Computed values

D022 TaAl₃, substitutional lanthanum on the tantalum site (LaTa), 1-in-9 replacement
functional: PBEsol
electronic DOS in a window of about ±0.4 eV centered on the Fermi energy: 0.238 states/eV per atom

W [Pm3̄n, cubic], (110)-oriented surface, 8.0 Å thin film
functional: PBEsol
E_surf: 3.90 J m⁻²
measured: W (Im-3m): mean surface energy = 2.8 J/m² (crystal-vapor)

Ag₂ZnF₅ [Cmcm, orthorhombic]
functional: PBEsol
ΔEf: -1.44 eV/atom

In₄GaAl₃P₈ [Pm, monoclinic], substitutional germanium on the aluminum site (GeAl) (site 3 of 3), 1-in-6 replacement
functional: r²SCAN
lattice constant a: 6.986 angstrom
cell length b: 4.040 angstrom
c-axis lattice parameter: 13.32 angstrom
mean dopant–neighbour distance over the 4 closest atoms: 2.466 angstrom
per-atom volume change ΔV/V0: 0.423 %

NiAgCuAl₄ [Pm, monoclinic]
functional: HSE06
theoretical band gap: 0.00 eV

Sc₃RuRh₂Ga₃ [P6̄2m, hexagonal], (101̄0)-oriented surface, 12.6 Å thin film
functional: PBEsol
electronic DOS in a window of about ±0.2 eV centered on the Fermi energy: 0.620 states/eV per atom

La₂Pt₃AgGe₄ [C222, orthorhombic]
functional: SOGGA
electronic DOS in a window of about ±0.4 eV centered on the Fermi energy: 0.470 states/eV per atom

YbRu2Si2 [I4/mmm]
functional: BEEF-vdW
electronic DOS in a window of about ±0.4 eV centered on the Fermi energy: 0.361 states/eV per atom